First-principles data

Y5CuGa4 intermetallic in P4/mmm, #123, (110) facet, 7.4 Å film by HISS → vacuum work function 3.61 eV
MgAg2Cu, (100) film, about 10 Å thick ({110} on the underlying tetragonal axes), with Au for the outermost Ag by DFT (PBEsol) → average DOS within approximately ±0.2 eV of the Fermi level 0.347 states/eV per atom
tungsten titanium oxide (WTi2O6) in P-31m, #162 by PET-OMat-S (machine-learned potential) → isotropic shear modulus μ (Hill approximation) 77.35 GPa, Hill Young's modulus E_H 207.1 GPa, elastic constant C11 353.3 GPa, elastic constant C12 185.9 GPa, elastic constant C13 154.3 GPa, elastic constant C33 261.8 GPa
PbSbO2Cl in Cmcm, #63 by DFT (LDA) → heat of formation -1.42 eV atom⁻¹
La2YSn intermetallic in P4/mmm, #123 by DFT (PBEsol) → bulk modulus B_0 50 GPa
MoSi2-type Au2Al, In_Al, 1 in 9 by HSE12 → average DOS within approximately ±0.4 eV of the Fermi level 0.203 states/eV per atom
YbCdSn intermetallic in P-62m, #189 by HSE03 → average DOS within approximately ±0.2 eV of the Fermi level 0.122 states/eV per atom
Zr8Cr2FePt intermetallic in C222, #21 by optPBE-vdW (remark: doubtful) → largest single-site spin moment (m_max) 0.362 μ_B
InGaTe5 in Cmc21 by TPSSh → theoretical E_g 1.40 eV
CaPd4Ga6 intermetallic in P-6m2, #187 by HSE03 → average DOS within approximately ±0.4 eV of the Fermi level 0.311 states/eV per atom
MgPb2SnSe4 in P-1, neutral Pb vacancy, 32-atom cell by hybrid DFT (HSE06) → mean radial displacement of the defect's first coordination shell (positive outward) 0.076 Å, largest displacement of a host atom 0.325 Å
V2Ru3Ir3 in P-6m2 by rSCAN → average DOS within approximately ±0.4 eV of the Fermi level 1.020 states/eV per atom
LaCr2Si2C in P4/mmm by DFT (r2SCAN) → average DOS within approximately ±0.4 eV of the Fermi level 0.520 states/eV per atom, spin polarization near the Fermi level -4.56 %, largest single-site spin moment (m_max) 1.422 μ_B
Cs2RbKCd4Sb2As2 in P1, #1 by DFT (LDA) → theoretical E_g 0.00 eV
barium palladium phosphide (BaPdP), (11-20)-oriented film, about 8 Å thick (on the ordered crystal's own axes), with Ca for the outermost Ba by HISS → conduction band minimum below the vacuum level 3.79 eV
MgSc4Al5 in P4/mmm, (101) surface, 6.2 Å film by HSEsol (remark: doubtful: it includes the strain energy of another functional's geometry) → surface energy γ 1.49 J m⁻²